[DFT (r2SCAN)] Ga3In2P2As3 [#44], -2% biaxial strain parallel to (001): computed band gap = 0.81 eV
[DFT (r2SCAN)] Ru2SrGeAs [#107], +1% biaxial strain parallel to (001): lattice constant a = 4.295 Å, lattice constant c = 10.52 Å, density = 7.484 g/cm³, mean distance to the nearest neighbour = 2.620 Å, shortest distance from As to its first shell of neighbours = 2.428 Å, longest distance from As to its first shell of neighbours = 2.428 Å
[hybrid DFT (HSE06)] TiW3N4 [#156]: computed band gap = 0.00 eV
[DFT (r2SCAN)] BiPO4 [Cmcm]: longest distance from O to its first shell of neighbours = 1.553 Å
[r²SCAN+rVV10] SrCaIr2Fe2Sn4 [C222] (remark: not the ground state): net moment = 0.60 μB per atom
[DFT (LDA)] TbRu2B2 [I4/mmm], -1.5% uniaxial strain along [110]: density of states within about 0.2 eV of the Fermi level = 2.023 states/eV per atom, spin polarisation near the Fermi level = -71.56 %, largest spin moment on one atom = 5.911 μB
[MACE-MPA-0 (machine-learned potential)] Bi3SbS4O4 [#38]: elastic Debye temperature = 240.5 K
[DFT (r2SCAN)] MgB2GeN4 [#121], uniaxial [100] strain of -2.4% (remark: without LO-TO splitting): top optical phonon = 945 cm⁻¹
[SG4] GeSi3 [R-3], -0.5% uniaxial strain along [0001]: volume = 18.3 Å³ per atom
[DFT (r2SCAN)] Mg5Se2STe2 [#8]: energy of formation = -1.32 eV per atom
[TASK] ZrHfS3Se [#6]: hole mass (harmonic mean over directions) = 0.391 m_e
[DFT (PBEsol)] rutile SnO2 [P42/mnm], +2.4% uniaxial strain along [100], other dimensions held: computed smallest direct gap = 0.719 eV [observed: unstrained SnO2 (P42/mnm): band gap = 3.6 eV (0 K)]
[optPBE-vdW] Al3Ba2Si [#187]: computed band gap = 0.00 eV
[DFT (r2SCAN)] MnRbSe2 [#119]: volume = 28.4 Å³ per atom
[HISS] ScY2 [#63]: volume = 31.4 Å³ per atom
[PET-MAD-S 1.6 (machine-learned potential)] SrBaNCl [#160]: mean lattice thermal conductivity at 300 K = 2.228 W/(m K), lattice thermal conductivity across the c axis at 300 K = 2.663 W/(m K), lattice thermal conductivity along the c axis at 300 K = 1.358 W/(m K), mean lattice thermal conductivity at 300 K with a single isotope of each element = 2.240 W/(m K)
[hybrid DFT (HSE06)] ordered In0.8Ga0.2As [#44]: mean electron mass = 0.03 electron masses
[MACE-MPA-0 (machine-learned potential)] Z-phase CrTaN [#129], -0.75% biaxial strain parallel to (001): volume = 11.1 Å³ per atom
[r²SCAN+D3(BJ)] CSe2 [Pa-3]: volume = 30.0 Å³ per atom
[DFT (LDA)] ordered Mo0.5W1.5Ta [#164] (remark: doubtful: it includes the strain energy of another functional's geometry): energy of formation = -0.11 eV per atom
[DFT (r2SCAN)] WP4 [#12]: volume = 16.4 Å³ per atom
[rMS-RPBEl] ZnLi3 [#225]: density of states within about 0.2 eV of the Fermi level = 0.464 states/eV per atom, mean Fermi velocity = 7.441 10⁵ m/s
[PET-OMAD-S (machine-learned potential)] Ga2Ag2GeO6 [#12]: volume = 12.7 Å³ per atom
[hybrid DFT (HSE06)] NiCu2Y6Mg3 [#65]: computed band gap = 0.00 eV
[AM05] InAu2 [#139]: lowest optical phonon at the zone centre (negative if imaginary) = 83.43 cm⁻¹
[DFT (r2SCAN)] Cu4NiIr [#123] (remark: doubtful): electron-phonon coupling constant λ = 0.293
[HSE06+BSE] MgSrS2O8 [#164], in the CaMgS2O8 lattice: binding energy of the lowest direct exciton = 1.098 eV, refractive index at 589 nm with excitons = 1.660
[DFT (r2SCAN)] monostrontium ruthenate [#74]: density = 6.477 g/cm³, mean distance to the nearest neighbour = 2.085 Å, lattice constant a = 5.527 Å, lattice constant b = 7.814 Å, lattice constant c = 5.621 Å, mean distance from the Ru site to its 6 nearest neighbours = 1.987 Å [observed: SrRuO3 (orthorhombic, Pnma): density = 6.484 g/cm³]
[hybrid DFT (HSE06)] Cu4BaAs2 [#65], external pressure of 20 GPa: density of states within about 0.2 eV of the Fermi level = 0.243 states/eV per atom
[BEEF-vdW] AgSc2AsSe2 [I-4m2]: mean electron mass = 1.33 electron masses
[r²SCAN+D3(BJ)] TiZr3Se2Te6 [#10]: volume = 28.9 Å³ per atom
[optB88-vdW] magnesium hexafluorostannate [#225]: mean electron mass = 0.59 electron masses